Computed values

With HSE06+D3, we obtain for a two-dimensional (2D) nanosheet of Ca₂PbI₆ (#162) (1-layer) an average electron effective mass of 0.69 m_0.

Calculations on SnInS2Br (P21/m) with rev-vdW-DF2 yield an average electron effective mass of 0.47 m_0.

With PBEsol, we obtain for Sr₃VPO₈ (#160) (remark: doubtful) an average electron effective mass of 5.43 m_0.

Calculations on α-MgCl2 (R-3m) with HLE16 yield an average electron effective mass of 0.56 m_0.

With r²SCAN, we obtain for In3Al2P5 (C2) (remark: doubtful) an average electron effective mass of 0.36 m_0.

Calculations on Cs₂MgZnTl₂F₈ (#38) with r²SCAN+D3(BJ) yield an average electron effective mass of 0.62 m_0.

With HSE06, we obtain for MgZn₂Sn₅O₈ (#25) an average electron effective mass of 0.65 m_0.

With HSE06, we obtain for Rb₂Na₂Cu₂SbP (#6) an average electron effective mass of 0.27 m_0.